Calculated properties

| crystal | symmetry | system | functional | remark | density of states within about 0.4 eV of the Fermi level [states/eV per atom] |
|---|---|---|---|---|---|
| Ca2ZnGe3H2 | #6 | - | DFT (PBE) | - | 0.063 |
| NbSnS2 | P63/mmc | O substituting for S, 6.25% O | DFT-LDA | - | 0.281 |
| ZrP2 | Pnma | - | DFT (PBEsol) | - | 0.186 |
| RuBr3 | #193 | +1.2% biaxial strain in the (0001) plane | rev-vdW-DF2 | doubtful | 0.601 |
| Si7C | #215 | - | optB88-vdW | - | 0.050 |
| PdPt5GeSi5 | #99 | - | DFT (PBEsol) | - | 0.173 |
| Hf5NbC6 | #164 | - | DFT (PBEsol) | - | 0.209 |
| Al2Cu | P-3m1 | Au substituting for Cu, under +2% of biaxial strain in the (0001) plane ({111} on the underlying cubic axes), 1 in 9 | PBE+rVV10L | - | 0.294 |